Simulation summary

Calculations on AsBa2GaTe5 (Pnma, orthorhombic) with r2SCAN+rVV10 yield a VB1–VB2 splitting of 0.00 eV.
With HSE06 hybrid DFT, we obtain for CaHfO8P2 (P-3m1, trigonal) a theoretical energy band gap of 5.77 eV.
With r2SCAN meta-GGA, we obtain for BLa2MgPt6 (R-3m, rhombohedral) a distance between the nearest platinum and boron atoms of 2.11 Å, a distance between the nearest magnesium and platinum atoms of 2.63 Å and a distance between the nearest lanthanum and platinum atoms of 3.06 Å.
With r2SCAN meta-GGA, we obtain for ordered Hf0.5Ti0.5Ta7 (Cmmm, orthorhombic) an EFG tensor eigenvalue V_zz for Hf of 4.50 ×10²¹ V/m², an asymmetry parameter of the electric field gradient at Hf of 0.02, a magnitude of e²qQ/h at the Hf site of 367 MHz, a highest ν_NQR(Hf) of 78.6 MHz, an EFG tensor eigenvalue V_zz for Ti of 1.02 ×10²¹ V/m² and an asymmetry parameter of the electric field gradient at Ti of 0.18.
With r2SCAN meta-GGA, we obtain for AsCu2LaN (Cmcm, orthorhombic) a volume-normalised absorption cross-section of a small spherical particle in water over 400–700 nm of 13 μm²/μm³ and a volume-normalised absorption cross-section of a small spherical particle in water over 700–1350 nm of 12 μm²/μm³.
Calculations on La3Ni2Sn2 (Immm, orthorhombic) with r2SCAN meta-GGA yield a volume of 26.8 A^3/atom.
Calculations on Au2Pd2Zn7 (C2/m, monoclinic) with r2SCAN meta-GGA yield a Pd 4d partial density of states at the Fermi level per eV per Pd atom of 0.14, an Au 5d partial density of states at the Fermi level per eV per Au atom of 0.058 and a Zn 3d partial density of states at the Fermi level per eV per Zn atom of 0.005.
With r2SCAN+rVV10, we obtain for Br8Hg2Tc (C2/m, monoclinic) a theoretical smallest direct band-gap energy E_g,dir of 1.33 eV and a theoretical fundamental gap including spin–orbit effects of 1.26 eV.